compound & space group & system & method & remark & result \\
\hline
InGaZnO4 quenched into the amorphous state at 3 K ps⁻¹ & - & Zn atom (neighbours O at 1.82, 1.91 and 1.98 Å; nearest metal Ga at 2.78 Å; 2.32 Å from the defect) at an O vacancy (charge +2; the missing O was bonded to 1 In, 1 Ga and 1 Zn; nearest metals Ga at 2.2 Å, In at 2.3 Å, Zn at 2.3 Å, Zn at 2.7 Å and Zn at 3.2 Å) & HSE06 ΔSCF on r2SCAN geometries & not checked against measurements; a learned potential made the glass; without the cell's charged background, about 0.2 eV higher per unit of positive charge & Zn 2p XPS binding energy shift vs. the mean over Zn atoms in the defect-free film 0.75 eV \\
amorphous indium gallium zinc oxide with an atomic ratio of In:Ga:Zn = 3:1:1 & - & In atom (neighbours O at 2.04, 2.06, 2.11 and 2.18 Å; nearest metal Ga at 3.06 Å; 2.29 Å from the defect) at an O vacancy (charge +1; the missing O was bonded to 2 In, 1 Ga and 1 Zn; nearest metals Ga at 1.6 Å, In at 2.2 Å, In at 2.3 Å, Zn at 2.6 Å and Ga at 3.2 Å) & LAK on r2SCAN geometries & a learned potential made the glass; the structure isn't a minimum in HSE06; it may ionize in a larger cell; this form is never the stable one in HSE06 & s-channel spin population in the atom's projector augmented-wave sphere 0.006 electrons; p component of the local spin magnetization in the PAW sphere 0.000 electrons; d contribution to the atomic spin moment inside the PAW sphere 0.003 electrons \\
Si(111), with one H on each top Si atom, then modified (added H: 3.5 per nm²) & - & recoil ejection of SiH2 from the surface, SiH2 with 2 Si-Si bonds to the surface given a translational kick straight out along the normal, its Si starting 0.94 Å under the highest atom, in a 1.15 nm² cell at 0 K & r2SCAN+rVV10 on r2SCAN geometries & the same calculation in r2SCAN missed its lab check on differences between elements' cohesive energies & neutral SiH2 removal energy at frozen geometry 5.14 eV \\
Zr3Pd4 & R-3 & r2SCAN structure & GGA-PBEsol & - & vF (Fermi-surface average) 2.94 ×10⁵ m/s \\
4H-SiC & P63mc & V_Si, 4H phase, silicon k position, q = +2, 1×10²⁶ defects/m³, 300 K, relaxation-time approx., no scattering by free electrons or holes & HSE06 (partly with r2SCAN force constants) + T-matrix and Boltzmann transport & the same calculation in r2SCAN missed its lab check on dopants that give free carriers; the defect's scattering is probably a little low; the change in the bonds probably reaches beyond the atoms calculated; rough, as its electronic state depends on the k-points; a lower structure may have been missed; this charge state may not be the stable one & phonon frequency at 50% thermal conductivity accumulation 2.4 THz; phonon mean free path Λ corresponding to a normalized cumulative thermal conductivity of 50% 1800 nm \\
amorphous indium gallium zinc oxide with an atomic ratio of In:Ga:Zn = 1:1:2 & - & O atom (bonded to 2 Ga and 2 Zn; 3.91 Å from the defect) at an O vacancy holding one H (charge -1; as H on metal; the missing O was bonded to 2 Ga and 1 Zn; nearest metals In at 1.8 Å, Zn at 2.1 Å, Ga at 2.7 Å, In at 3.0 Å and Ga at 3.1 Å) & r²SCAN & not checked against measurements; a learned potential made the glass; it may ionize in a larger cell; metals trap two of the electrons, and in HSE06 such forms are almost never as stable as charge +1; without the cell's charged background, about 0.2 eV higher per unit of positive charge; with the core hole its sign may differ & O 1s binding energy shift in the initial-state approximation, relative to the O mean in the pristine film 1.28 eV; O 1s binding energy shift without final-state effects, relative to the same atom in the absence of the defect -0.08 eV \\
a-Al2O3/a-InGaZn4O7 interface with a nearby oxygen vacancy & - & 5.1 Å into the amorphous Al2O3 from interface 2, total charge +2, reaction: H in the O vacancy + H on a nearby anion → the vacancy + H2 & r²SCAN & one path at one site in one model; may include a change elsewhere in the stack; only H's modes are counted; not checked against measurements & ZPE correction to Ea,fwd with ordinary hydrogen (protium) -0.134 eV; zero-point energy correction to the forward activation energy, with deuterium -0.095 eV; ZPE correction to the reverse activation energy (H) -0.002 eV; change in reverse barrier height due to zero-point energy, D case -0.002 eV; ΔE_ZPE (reaction, H) -0.132 eV; zero-point vibrational energy (ZPVE) correction to the energy of reaction, deuterium case -0.093 eV \\
amorphous In-Ga mixed oxide with a molar In-to-Ga ratio of 1:5 & - & H atom (neighbours Ga at 1.53 Å (which has 3 O); nearest O at 2.38 and 2.65 Å) at interstitial H (charge -1; as H on metal; nearest metals Ga at 1.5 Å, Ga at 2.8 Å, Ga at 3.1 Å, Ga at 3.3 Å and In at 3.4 Å) & HSE06 on r2SCAN geometries & such values missed their lab check, which had only other elements; a learned potential made the glass; usually not the lowest form at this charge & C_Q(²H) 0.082 MHz; asymmetry parameter η of the electric field gradient tensor 0.04 \\
clean (110) facet of W & - & reaction Hf(NMe2)4 → C8H23HfN4* + H* (by C-H scission; Hf(NMe2)4 = tetrakis(dimethylamido)hafnium) at a full inhibitor layer of diethyl sulfide (bound by Et2S → C2H5S* + C2H5*; 2.7 per nm²), A = 1.48 nm², P = 10 Pa & transition-state theory on r2SCAN+rVV10 & not checked against measurements; the inhibitors move aside, over an unknown barrier; with estimated vibrations & Arrhenius activation energy of the reaction from the adsorbed state at 250 °C 1.25 eV; lg(A/s⁻¹) for the forward reaction of the adsorbed reactant, T = 250 °C 8.5; log10 of the forward rate constant from the adsorbed state (s⁻¹) at 250 °C -3.5; log10 of the backward rate constant (s⁻¹) at 250 °C 4.7; log10 of the reactive sticking coefficient at 250 °C -16.3 \\
β-Si3N4 (0001) surface with NH2 and NH densities of 6.0 and 6.0 nm⁻², respectively & - & reaction N-Hf(C5H5)(NMe2)2* + N2H4 → N-Hf(C5H5)(NMe2)(NHNH2)* + HNMe2 (co-reactant's ligand exchange; following N-H* + HfCp(NMe2)3 → N-Hf(C5H5)(NMe2)2* + HNMe2; the grafted Hf is bonded to one NH of the surface), surface supercell of 1.50 nm² & transition-state theory on ωB97M-V//r2SCAN+rVV10 & r2SCAN+rVV10 missed its lab check on barriers & log10 of the reaction rate per free site in s⁻¹ from the gas at 1 Torr and 100 °C -4.8; log10 of the reaction rate per free site in s⁻¹ from the gas at 1 Torr and 200 °C -3.4; log10 of the reaction rate per free site in s⁻¹ from the gas at 1 Torr and 300 °C -2.5; log10 of the reaction rate per free site in s⁻¹ from the gas at 1 Torr and 400 °C -1.8; log k (base 10, s⁻¹) referenced to the adsorbed state, T = 100 °C -0.2; log k (base 10, s⁻¹) referenced to the adsorbed state, T = 200 °C 2.4 \\
bixbyite In2O3 & - & N-vacancy pair (NO–VIn), charge +4, C1 symmetry, local vibrational mode: the 2nd highest of 6 found about its light atoms & r²SCAN & its lab check passed, but had no case like this; further local modes may be missing & ν_harm(¹⁵N) − ν_harm(¹⁴N) for isotopic substitution of the defect N -27.0 cm^-1 \\
splitting of the Si–Si bond of the SiGe model cluster SiH(GeH3)2-SiH3 in water with HF2⁻ as the etching species & - & etchant conc. 1 M, 3 added explicit waters, 2nd alternate to the lowest path located, associative type & ωB97M-V/SMD//B3LYP-D4 & this method missed its lab check & Δ‡G at 25 °C (greatest increase from the reactants or any preceding local minimum) 121.1 kJ/mol \\
α-cristobalite SiO2(101) with 4.9 single silanols per nm² & - & band of the bend of OH bonded to Si (2 modes per cell) at the reacting site after the step O-H* + Si(nPr)Cl3 → O-SiCl3* + C3H8, 1.6 nm² cell & r2SCAN+rVV10 & such values missed their lab check in r2SCAN+rVV10; the product may have lower forms; less sure, as it couples to atoms that were held & harmonic frequency ω of the band's lowest-frequency mode 852 cm^-1; harmonic frequency ω of the band's highest-frequency mode 875 cm^-1; harmonic frequency (E ⊥ surface) 866 cm^-1; harmonic frequency for in-plane polarization 859 cm^-1 \\
wurtzite Al0.75Sc0.25N with Lu on 4.17% of the cation sites & - & stress-free, one quasi-random Al34Sc12Lu2N48 cell & HSE06 on r2SCAN+rVV10 geometries & this method missed its lab check & computed band gap (counting any defect levels) 4.76 eV \\
clean (0001) facet of Ru & - & dicarbonyl(cyclopentadienyl)(ethyl)ruthenium adsorbed on a full inhibitor layer of (dimethylamino)trimethylsilane (bound by SiMe3(NMe2) → SiC5H14N* + ½ H2; 1.9 per nm²), less one molecule per cell,, supercell area of 1.57 nm² & transition-state theory on r2SCAN+rVV10 & not checked against measurements; with estimated vibrations & Arrhenius activation energy of molecular desorption at 250 °C 3.29 eV; base-10 logarithm of the Arrhenius A factor for non-dissociative desorption in s⁻¹ at 250 °C 19.9; log10 of the first-order rate constant for molecular desorption in s⁻¹ at 150 °C -19.3; log10 of the first-order rate constant for molecular desorption in s⁻¹ at 250 °C -11.8; log10 of the first-order rate constant for molecular desorption in s⁻¹ at 350 °C -6.7 \\
wurtzite CdSe & - & Cr on the Cd site (CrCd), atoms exchanged with reservoirs of the pure elements & r2SCAN+rVV10 with HSE06 band edges & not checked against measurements & defect formation energy E^f for a mid-gap Fermi level 0.94 eV; q minimizing the formation energy E_f(q) at EF = Eg/2 above the VBM 0.00 e \\
amorphous Ga-Zn oxide (Ga:Zn = 1:5) & - & Zn atom (bonded to 5 O at 1.92 to 2.30 Å), defect-free, quenched sample 1 & r2SCAN with semicore states & such values missed their lab check; a learned potential made the glass & nuclear quadrupole coupling constant C_Q of ⁶⁷Zn -18.5 MHz \\
amorphous indium gallium zinc oxide with an atomic ratio of In:Ga:Zn = 2:3:1 & - & Zn atom (bonded to 4 O at 1.92 to 2.06 Å), pristine, quenched model 1 & LAK on r2SCAN geometries & such values missed their lab check; a learned potential made the glass & nuclear quadrupole coupling constant C_Q of ⁶⁷Zn -18.5 MHz \\
vapor-phase elimination of atomic O from POBr3 to give PBr3 & - & - & ωB97M-V//ωB97X-D3(BJ) & not checked against measurements & bond dissociation energy at 0 K 5.03 eV \\
cubic Rh & Fm-3m & kink site along the close-packed B step edge, with a triangular microfacet, on the (111) face, stepped and kinked (9 11 5) surface, not reconstructed, inter-kink distance = 6.7 Å, terrace width = 7.7 Å, at the Rh site coordinated by 6 atoms within 3.20 Å & GGA-PBEsol & - & atomic shift from the bulk-truncated position perpendicular to the vicinal plane (positive toward the vacuum) -0.15 Å; mean signed deviation of bond lengths from their bulk values -2.7 %; occupied d-band center relative to the Fermi level -2.20 eV \\
amorphous HfO2 on amorphous SiO2 & - & Si atom (bonded to 3 O at 1.73 to 1.74 Å; 1.8 Å from the defect's centre; 3.2 Å into the amorphous SiO2 from the interface) at an O vacancy (charge -2; 3.1 Å into the amorphous SiO2 from the interface) in a stack & r2SCAN ΔSCF on HSE06 geometries & atoms' shifts narrowly missed their lab check; one small model of the interface; the frozen core made Si's shifts 12% too large in test molecules; not converged with the cell's size & EB − ⟨EB⟩ for Si 2p (average taken inside the amorphous SiO2 without the defect) -3.98 eV \\
TiO2/GeO2 superlattice (rutile phase, (110) stacking) & - & 1 and 3 cation planes in turn, stress-free, space group Pmmm & DD-PBE0 on r2SCAN+rVV10 geometries & not checked against measurements & computed band gap 3.45 eV \\
Pca2_1 Hf0.5Zr0.5O2 (101) slab in vacuum (8 cation layers) & - & P ∥ c, alternating Hf/Zr planes, 1×2 cell, 3 OH⁻ (+ face) and 3 H⁺ (− face) adsorbed per 74 Å² & r2SCAN+rVV10 & not checked against measurements & distance between cation planes 1 and 2, counting from the positively polarised side 1.618 Å; distance between cation planes 2 and 3, counting from the positively polarised side 1.848 Å; distance between cation planes 3 and 4, counting from the positively polarised side 1.781 Å; distance between cation planes 4 and 5, counting from the positively polarised side 1.834 Å; distance between cation planes 5 and 6, counting from the positively polarised side 1.774 Å; distance between cation planes 6 and 7, counting from the positively polarised side 1.880 Å \\
the gas-phase dissociative ionization e⁻ + Ge(SiCl3)Cl3 → GeCl3⁺ + SiCl3 + 2 e⁻ & - & - & PBE0-D3(BJ)//ωB97X-D3(BJ) & not checked against measurements & 0 K thermochemical threshold energy 11.36 eV \\
single C atom inserted into amorphous TaN & - & in one cell, at the highest saddle of the easiest endless path, with nearby atoms N 1.87, Ta 2.04, Ta 2.05, Ta 2.20 Å away & r²SCAN & a learned potential made the glass & QTAIM charge on C -1.12 e; partial atomic volume Ω_C (rough estimate) 7.2 Å³; largest single-atom displacement in the host matrix (species: N) 1.04 Å \\
CuH adsorbed on the Cu (111) facet & - & - & RPBE//rev-vdW-DF2 & the same calculation in rev-vdW-DF2 missed its lab check & reaction energy for formation from Cu(s) and H2(g) 0.88 eV \\
dicobalt hexacarbonyl tert-butylacetylene adsorbed on bare cubic TaN(100), distorted & - & 0.65 intact molecules per nm² & r2SCAN+rVV10 & a lower magnetic state wasn't used; partly dissociated, with a bond stretched by over 18%; the thin slab distorts; the surface is metastable, as it has a lower form & net charge of the adsorbed species by Bader partitioning -2.93 e; adsorption-induced work function change 0.92 eV \\
amorphous Al2O3 with 7.2 OH per nm² & - & reaction Mo(CO)6 → Mo(CO)5* + CO at a full inhibitor layer of aniline (bound by aniline + OH* → C6H6N* + H2O; 4.5 per nm²), 1.11 nm² cell, gas at 10 Pa & transition-state theory on ωB97M-V//r2SCAN+rVV10 & not checked against measurements; from a constrained structure, not a true saddle; one patch of a glass that a learned potential made; the slab has a lower form; with estimated vibrations & log10 of the forward rate constant from the adsorbed state (s⁻¹) at 250 °C -61.6 \\
gas-phase dissociative ionization e⁻ + InMeF2 → InF2⁺ + CH3 + 2 e⁻ & - & - & PBE0-D3(BJ)//ωB97X-D3(BJ) & not checked against measurements & 0 K thermochemical threshold energy 11.66 eV \\
bare Co(0001) & - & reaction Ru(tmm)(CO)3 → C7H5O3Ru* + H* (by C-H scission; Ru(tmm)(CO)3 = tricarbonyl(trimethylenemethane)ruthenium) at a full inhibitor layer of aniline (bound by aniline → C6H6N* + ½ H2; 2.0 per nm²), 1.47 nm² cell & rev-vdW-DF2//r2SCAN+rVV10 & not checked against measurements; the inhibitors move aside, over an unknown barrier; the top may be a constrained point on the way into the layer & transition-state energy relative to the separated reactants 0.16 eV; shift of the transition-state energy by the inhibitor, inhibited less uninhibited surface, each at its best site 2.35 eV \\
gaseous OsO & - & name: osmium monoxide & CCSD(T)//ωB97X-D3(BJ) & a ground state's spin is unsure; lacks the spin-orbit correction & VIE 9.09 eV \\
SH⁻ + Nb(SH)4 fragmentation channel of gas-phase Nb(SH)5⁻ & - & - & ωB97M-V//ωB97X-D3(BJ) & not checked against measurements & energy of dissociation at 0 K 2.75 eV \\